Computed values

Task: estimate the r²SCAN result for CaBi2PtO6 in R3.
Answer: wavenumber of the highest-lying longitudinal polar phonon 666 cm⁻¹

Q: What does r²SCAN give for Ca4Ta2O9 in P21/c?
A: The wavenumber of the highest-lying longitudinal polar phonon is 817 cm⁻¹.

Task: estimate the r²SCAN and r²SCAN+rVV10 result for HgC10N2H8Br2 in Cmmm (remark: has imaginary modes).
Answer: wavenumber of the highest-lying longitudinal polar phonon 3203 cm⁻¹

Q: What does r²SCAN give for K2Na(NH2)3 in P42/m?
A: The wavenumber of the highest-lying longitudinal polar phonon is 3453 cm⁻¹.

Q: What does r²SCAN and r²SCAN+rVV10 give for Rb3Au3Sb2 in R-3m?
A: The wavenumber of the highest-lying longitudinal polar phonon is 195 cm⁻¹.

Task: estimate the r²SCAN+U and HSE06 result for Y2ZnMnO6 in P21/c.
Answer: wavenumber of the highest-lying longitudinal polar phonon 693 cm⁻¹

Q: What does r²SCAN+U and HSE06 give for CuNi2TeO6 in P1?
A: The wavenumber of the highest-lying longitudinal polar phonon is 730 cm⁻¹.

Task: estimate the r²SCAN and r²SCAN+rVV10 result for Ba2Mg2Sb2O in P63/mmc.
Answer: wavenumber of the highest-lying longitudinal polar phonon 638 cm⁻¹

Task: estimate the r²SCAN result for Dy2OS2 in P21/c.
Answer: wavenumber of the highest-lying longitudinal polar phonon 501 cm⁻¹

Q: What does r²SCAN give for Mg3SeS2 in Cc?
A: The wavenumber of the highest-lying longitudinal polar phonon is 411 cm⁻¹.

Task: estimate the r²SCAN result for MgZn3(CO3)4 in R-3.
Answer: wavenumber of the highest-lying longitudinal polar phonon 1584 cm⁻¹

Task: estimate the r²SCAN+rVV10 and HSE06 result for CrPSeS3 in C2/m.
Answer: wavenumber of the highest-lying longitudinal polar phonon 604 cm⁻¹

Task: estimate the r²SCAN result for NaCuSe in P4/nmm.
Answer: wavenumber of the highest-lying longitudinal polar phonon 204 cm⁻¹

Task: estimate the r²SCAN and r²SCAN+rVV10 result for Sr2ZnBiSb in Cmc21.
Answer: wavenumber of the highest-lying longitudinal polar phonon 169 cm⁻¹

Task: estimate the r²SCAN and r²SCAN+rVV10 result for Ba4ZrSe6 in R-3c.
Answer: wavenumber of the highest-lying longitudinal polar phonon 224 cm⁻¹

Q: What does r²SCAN give for BiCuO2 in C2/m?
A: The wavenumber of the highest-lying longitudinal polar phonon is 706 cm⁻¹.

Task: estimate the r²SCAN result for Dion–Jacobson layered perovskite CsBiNb2O7.
Answer: wavenumber of the highest-lying longitudinal polar phonon 945 cm⁻¹

Q: What does r²SCAN and r²SCAN+rVV10 give for Se2F in P1?
A: The wavenumber of the highest-lying longitudinal polar phonon is 491 cm⁻¹.

Task: estimate the r²SCAN result for AgZrF5 in Immm (remark: has imaginary modes).
Answer: wavenumber of the highest-lying longitudinal polar phonon 655 cm⁻¹

Q: What does r²SCAN give for LaAgO3 in Pbcm?
A: The wavenumber of the highest-lying longitudinal polar phonon is 648 cm⁻¹.

Task: estimate the r²SCAN+U and HSE06 result for TiV2MoO6 in R3.
Answer: wavenumber of the highest-lying longitudinal polar phonon 699 cm⁻¹

Q: What does r²SCAN and r²SCAN+rVV10 give for Ba6TeSe3S2 in C2/m?
A: The wavenumber of the highest-lying longitudinal polar phonon is 216 cm⁻¹.

Task: estimate the r²SCAN and HSE06 result for AgPt(SO4)2 in C2/m.
Answer: wavenumber of the highest-lying longitudinal polar phonon 1294 cm⁻¹

Q: What does r²SCAN and r²SCAN+rVV10 give for BiTeSe in C2/m?
A: The wavenumber of the highest-lying longitudinal polar phonon is 179 cm⁻¹.